When ZrTiV2N4 [Pmmm] is calculated with MVS, the calculated VBM–CBM gap is 0.00 eV.
When In₂GaN₃ [P-3m1, No. 164] (at 5 GPa) is calculated with DFT (r2SCAN), the calculated VBM–CBM gap is 1.09 eV.